crystal, space group, method, remark, formation enthalpy [eV/atom]
VPb2, P6222, DFT-LDA, not the ground state; doubtful: it includes the strain energy of another functional's geometry, 0.60